First-principles data

Crystal; Space group; System; Functional; Remark; Result
monoclinic La3Pt2Cu4 (110) surface; C2/m, no. 12; thickness t = 7.9 Å; BEEF-vdW; -; density of states within about 0.2 eV of the Fermi energy 0.650 states/eV per atom
orthorhombic TiPtSi2 (010) surface; Pmn21, no. 31; thickness t = 16.7 Å; r2SCAN+SOC; -; density of states within about 0.2 eV of the Fermi energy 0.544 states/eV per atom
tetragonal TiCoPtGa (100) surface; I-4m2, no. 119; thickness t = 7.7 Å; LDA; -; density of states within about 0.2 eV of the Fermi energy 0.652 states/eV per atom
hexagonal ZrPtSi (10-10) surface; P63mc, no. 186; thickness t = 10.9 Å; GGA-PBEsol; doubtful: the cells may differ in a second way, such as a distortion that only some of them made, so their differences needn't come from the stated change; density of states within about 0.2 eV of the Fermi energy 0.773 states/eV per atom
Ru2Rh2NiAl5; -; (110) film, about 8 Å thick; HSE; -; density of states within about 0.2 eV of the Fermi energy 0.292 states/eV per atom
rhombohedral Rh4Ni (0001) surface; R-3m, no. 166; thickness t = 10.7 Å; r²SCAN; -; "density of states within about 0.2 eV of the Fermi energy 1.526 states/eV per atom; spin polarization near the Fermi level 4.15 %; highest spin magnetic moment among all atomic sites 0.822 μB"
tetragonal MgZr4Cu (101) surface; P4/mmm, no. 123; thickness t = 12.1 Å; r2SCAN+D3(BJ)+SOC; -; density of states within about 0.2 eV of the Fermi energy 0.867 states/eV per atom
Ca2Sn2AsP; -; (110) film, about 12 Å thick; HISS+SOC; -; density of states within about 0.2 eV of the Fermi energy 0.215 states/eV per atom
CoRhF6; R-3; (11-20) surface, 12.4 Å film; GGA-PBEsol; -; "density of states within about 0.2 eV of the Fermi energy 0.607 states/eV per atom; spin polarization near the Fermi level -92.32 %; highest spin magnetic moment among all atomic sites 2.805 μB"
Hf4TiN5; I4/m; (001) surface, 8.9 Å film; GGA-PBEsol; -; density of states within about 0.2 eV of the Fermi energy 0.468 states/eV per atom
Ta2W5; R-3m; (0001) surface, 12.9 Å film; GGA-PBEsol; -; density of states within about 0.2 eV of the Fermi energy 0.654 states/eV per atom
cubic Ti6Ga2C; Fm-3m, no. 225; -; r²SCAN; -; "density of states within about 0.2 eV of the Fermi energy 0.996 states/eV per atom; spin polarization near the Fermi level -34.84 %; highest spin magnetic moment among all atomic sites 0.320 μB"
Co4Ni; -; slab model of the (110) surface, ~8 Å thick ({210} of the parent cubic lattice), outermost Co replaced by Ru; mBEEF; -; "density of states within about 0.2 eV of the Fermi energy 0.743 states/eV per atom; spin polarization near the Fermi level -48.61 %; highest spin magnetic moment among all atomic sites 1.984 μB"
monoclinic Ir2Co2NiAl5 (110) surface; P2/m, no. 10; thickness t = 7.9 Å; r²SCAN; -; density of states within about 0.2 eV of the Fermi energy 0.575 states/eV per atom
tetragonal Ti2Ag3; P4/nmm, no. 129; -; HSE; -; "density of states within about 0.2 eV of the Fermi energy 0.360 states/eV per atom; spin polarization near the Fermi level 9.59 %; highest spin magnetic moment among all atomic sites 0.806 μB"
cubic Ni6In2N (111) surface; Fm-3m, no. 225; thickness t = 8.7 Å; HSE; -; density of states within about 0.2 eV of the Fermi energy 0.429 states/eV per atom
Ta2WCo9; -; (0001) film, about 12 Å thick ({111} on the underlying cubic axes), with Ru for the outermost Co; GGA-PBEsol; doubtful: the average over energy may be far from the value at the Fermi level itself, and can even change the other way; density of states within about 0.2 eV of the Fermi energy 1.188 states/eV per atom
tetragonal SrHg2In2 (100) surface; I4/mmm, no. 139; thickness t = 4.6 Å; SCAN+rVV10; doubtful; density of states within about 0.2 eV of the Fermi energy 0.697 states/eV per atom
tetragonal LaRhGe (110) surface; I41md, no. 109; thickness t = 7.6 Å; r2SCAN+SOC; -; density of states within about 0.2 eV of the Fermi energy 0.625 states/eV per atom
tetragonal YTi2Ga2 (100) surface; I4/mmm, no. 139; thickness t = 8.0 Å; r²SCAN; -; "density of states within about 0.2 eV of the Fermi energy 0.733 states/eV per atom; spin polarization near the Fermi level 24.43 %; highest spin magnetic moment among all atomic sites 1.337 μB"
hexagonal CaLa2Ag6 (10-10) surface; P6/mmm, no. 191; thickness t = 21.4 Å; mBEEF; -; density of states within about 0.2 eV of the Fermi energy 0.657 states/eV per atom
ScRhPtSn; I-4m2; (100) surface, 8.4 Å film; GGA-PBEsol; -; density of states within about 0.2 eV of the Fermi energy 0.647 states/eV per atom
tetragonal LaNiGa3 (100) surface; I-4m2, no. 119; thickness t = 4.2 Å; HSE; -; density of states within about 0.2 eV of the Fermi energy 0.468 states/eV per atom
tetragonal V4Rh5 (110) surface; I4/mmm, no. 139; thickness t = 11.3 Å; GGA-PBEsol; -; "density of states within about 0.2 eV of the Fermi energy 1.216 states/eV per atom; spin polarization near the Fermi level 25.89 %; highest spin magnetic moment among all atomic sites 1.137 μB"